Task: estimate the RPBE result for a CoAsS(1 1 0) slab (space group Pmn2₁, no. 31).
Answer: N adsorption energy (RPBE) 2.13 eV